First-principles data

Crystal; Symmetry; System; Functional; Remark; Result; experiment
PbBi2S4; R-3m, no. 166; -; LDA; -; reciprocal of the direction-averaged inverse hole effective mass 0.166 m0; -
HgBe7S5Se3; P3m1, no. 156; -; r2SCAN+rVV10; -; "reciprocal of the direction-averaged inverse hole effective mass 0.735 m0; median energy of optical excitations 7.219 eV"; -
Sc3GaAl3P7; R3m, no. 160; -; r2SCAN; -; reciprocal of the direction-averaged inverse hole effective mass 0.486 m0; -
C3H5NTe2; P-1, no. 2; at 1 GPa; r2SCAN+D3(BJ); doubtful; reciprocal of the direction-averaged inverse hole effective mass 1.376 m0; -
Bi2Te3O10; C2/c, no. 15; -2.25% biaxial strain in the (001) plane; r2SCAN; -; "reciprocal of the direction-averaged inverse hole effective mass 1.581 m0; E(ε) − E(0) 4.105 meV/atom; average in-plane stress (σ_xx + σ_yy)/2 (tensile > 0) -1.587 GPa"; -
K2SF2Cl4; I4/mmm, no. 139; on the lattice of K2SeF2Cl4; WC; -; reciprocal of the direction-averaged inverse hole effective mass 2.004 m0; -
bismuth telluride; R-3c, no. 167; -; PBEsol; -; reciprocal of the direction-averaged inverse hole effective mass 0.704 m0; Bi2Te3 (R-3m): hole mass = 0.21 m_e (300 K)
GaSCl; Amm2, no. 38; +0.75% biaxial strain in the (001) plane; r2SCAN+D3(BJ); -; "reciprocal of the direction-averaged inverse hole effective mass 1.696 m0; E(ε) − E(0) 0.486 meV/atom; average in-plane stress (σ_xx + σ_yy)/2 (tensile > 0) 0.582 GPa"; -
Mg3CdF8; Cmmm; -1.5% biaxial strain in the (100) plane; r2SCAN; doubtful; reciprocal of the direction-averaged inverse hole effective mass 1.569 m0; -
beryllium oxide; P4_2/mnm, no. 136; -; LDA; -; reciprocal of the direction-averaged inverse hole effective mass 1.178 m0; -
fcc xenon; Fm-3m, no. 225; -; mTASK; doubtful; reciprocal of the direction-averaged inverse hole effective mass 1.954 m0; -
Ge3H12AlN; R3m, no. 160; -; mBJ; -; reciprocal of the direction-averaged inverse hole effective mass 2.829 m0; -
K2ZrTiO6; Cm; +1.6% uniaxial strain along [100]; PBEsol; doubtful; reciprocal of the direction-averaged inverse hole effective mass 4.176 m0; -
Ca5Bi2O2; P4/mmm; -; PBEsol; -; reciprocal of the direction-averaged inverse hole effective mass 0.172 m0; -
NaMgSbI6; P312, no. 149; -; MN15-L; -; reciprocal of the direction-averaged inverse hole effective mass 1.385 m0; -
Cd4S3Se; Pm; +4.5% shear strain between [100] and [001]; PBEsol; -; "reciprocal of the direction-averaged inverse hole effective mass 0.343 m0; E(ε) − E(0) 2.308 meV/atom; shear stress 0.637 GPa"; -